First-principles data

## SnGe5Si5C in Cm
r2SCAN results
calculated band gap: 0.0 eV

## copper germanium telluride in Cm, Zn substituting for Ge, 1 in 5
r²SCAN+SOC results
electronic density of states near the Fermi level (within about 0.4 eV): 0.273 states/eV per atom

## Zr2PdAl3 in R-3m
optB88-vdW results
electronic density of states near the Fermi level (within about 0.4 eV): 0.871 states/eV per atom

## TaRu3Co2Al4 in Amm2
PBEsol results
electronic density of states near the Fermi level (within about 0.4 eV): 0.444 states/eV per atom
spin polarisation in the vicinity of the Fermi level: -0.73 %
maximum local spin moment: 0.065 Bohr magnetons

## Tl2ReCl2Br4 in C2/m, (0 0 1) face, 5.9 Å film
r2SCAN results
remark: not the ground state
maximum local spin moment: 2.041 Bohr magnetons

## gadolinium diboride, slab cut parallel to the (11-20) plane, about 8 Å thick, with Sc for the outermost Gd
PBEsol results
magnetic moment per atom: 1.4 μB/atom

## ZrTa2NbN4 in P-6m2, neutral H interstitial, 32-atom cell, from the pure elements
PBEsol results
defect formation enthalpy ΔHf: 0.7 eV

## La4PtPd3 in Pmm2
HSE06 results
electronic density of states near the Fermi level (within about 0.4 eV): 0.646 states/eV per atom

## orthorhombic zinc silicon nitride in Pna21, Rh substituting for Zn, 1 in 8
SCAN+rVV10 results
total spin moment ms of the cell: 3 Bohr magnetons
maximum local spin moment: 1.967 Bohr magnetons

## KNaHg2Br6 in R-3
PBEsol results
Hill-averaged shear modulus GH: 4.77 GPa
E_VRH: 12.55 GPa
C11: 23.17 GPa
C12: 11.78 GPa
C13: 5.31 GPa

## CaPbTi2O6 in Amm2, neutral Ti-on-Ca antisite defect, 40-atom cell, from the pure elements
HSE06 results
remark: doubtful: it includes the strain energy of another functional's geometry
defect formation enthalpy ΔHf: 2.5 eV

## BaSr3Pd in I4mm
rev-vdW-DF2 results
electronic density of states near the Fermi level (within about 0.4 eV): 0.758 states/eV per atom